Within HSE, a (10-10)-oriented surface of MgLaIr2Ge2 in P-3m1 (3.7 Å thick film) (remark: doubtful: it includes the strain energy of another functional's geometry) is found to have a surface formation energy of 1.46 J m-2.
Within GGA-PBEsol, a (110)-oriented surface of MgTaNi2 in P4/mmm (4.3 Å thick film) is found to have a surface formation energy of 1.74 J m-2.
The (110) surface of Ag3Cu2 in I4/mmm (7.9 Å film) was studied in r2SCAN+D4, where its surface formation energy equals 1.40 J m-2.
A (10-10)-oriented surface of PdPtSb2 in P-3m1 (14.3 Å thick film) was studied in r²SCAN, where its surface formation energy equals 0.67 J m-2.
Within HSE, a (100)-oriented surface of Sr2In2O5 in C2/m (14.4 Å thick film) is found to have a surface formation energy of 0.57 J m-2.
The (010) surface of BaPtNiAl5 in Imm2 (14.4 Å film) was studied in SOGGA (remark: doubtful: it includes the strain energy of another functional's geometry), where its surface formation energy equals 1.43 J m-2.
The (101) surface of EuFe2P2 in I4/mmm (7.1 Å film) was studied in CHGNet 0.3.0 (machine-learned potential), where its surface formation energy equals 0.83 J m-2.
Within GGA-PBEsol, a (010)-oriented surface of Ti3Nb in Amm2 (9.5 Å thick film) is found to have a surface formation energy of 2.04 J m-2.
The (010) surface of IrCuB in Fdd2 (9.9 Å film) was studied in DFT-LDA (remark: doubtful: it includes the strain energy of another functional's geometry), where its surface formation energy equals 2.46 J m-2.
Within EAM (force field), a (110)-oriented surface of Fe5Pt3PdNi in P4mm (5.6 Å thick film) is found to have a surface formation energy of 2.30 J m-2.
A (110)-oriented surface of SrZrPd2 in P4/mmm (9.6 Å thick film) was studied in HSE (remark: doubtful: it includes the strain energy of another functional's geometry), where its surface formation energy equals 0.81 J m-2.
The (010) surface of Ca3Cu4Si2 in C2/m (6.0 Å film) was studied in SG4 (remark: doubtful: it includes the strain energy of another functional's geometry), where its surface formation energy equals 1.24 J m-2.